According to r²SCAN+U, Tutton salt Cs2Ni(SO4)2·6H2O has a formation energy of -1.44 eV per atom.